HSE06 predicts that the Al(Hf)–Liᵢ complex in monoclinic HfO₂ (remark: some electrons of Al_Hf–Li_i(-1) may be the host's own; shallow levels aren't counted) has a lowest stable q of -1 e.
HSE06 predicts that the C(O)–Cuᵢ complex in sapphire (Al₂O₃) (remark: the host may rearrange around C_O–Cu_i(-3); a level of C_O–Cu_i may be missing; shallow levels aren't counted) has a lowest stable q of -3 e.
HSE06 gives the W(Hf)–V(O) complex in ZrHfO₄ (space group Pc, #7) (ordered arrangement of the alloy atoms) (remark: some electrons of W_Hf–v_O(-4) may be the host's own; shallow levels aren't counted) a lowest stable q of -4 e.
HSE06 predicts that the Sr(Zr)–Ti(Zr) complex in monoclinic ZrO₂ (space group P2₁/c, #14) (remark: shallow levels aren't counted) has a lowest stable q of -3 e.